First-principles data

BaBr₂F₈ (I-4, No. 82), substitutional Cl impurity at the F site (site 2 of 4), 1 in 32 | DFT-HSE06 | substitution energy E_sub: 1.86 eV
Ba₂Pd₄SbBi₃ (C222, No. 21), substitutional Cd impurity at the Pd site (site 2 of 3), 1 in 12 | DFT-HSE06 | density of electronic states g(E) within roughly 0.4 eV on either side of the Fermi level: 0.401 states/eV per atom
RuIr₄(100) surface (I4/m, No. 87), 12.1 Å film | DFT (LDA) | density of electronic states g(E) within roughly 0.2 eV on either side of the Fermi level: 1.166 states/eV per atom
YCoAl₂(001) surface (Cmcm, No. 63), 14.0 Å film | DFT-PBEsol | density of electronic states g(E) within roughly 0.2 eV on either side of the Fermi level: 0.646 states/eV per atom
Cs₂MnCl₆ (Fm-3m, No. 225), neutral missing Cs atom, 36-atom cell | DFT-r2SCAN | net μ_spin per cell: 13 Bohr magnetons | maximum site-projected spin moment: 2.974 Bohr magnetons
Ba₂SiSe₂S₃ (Cm, No. 8) | DFT-PBEsol | average nearest-neighbor distance for selenium atoms: 2.378 Å | average nearest-neighbor distance for sulfur atoms: 2.106 Å
Ba₃Sr(100) surface (C2/m, No. 12), 6.1 Å film | DFT-PBEsol (remark: doubtful) | density of electronic states g(E) within roughly 0.2 eV on either side of the Fermi level: 1.578 states/eV per atom
Ca₄PtAu (P4/mmm, No. 123) | vdW-DF-C09 | theoretical band gap: 0.00 eV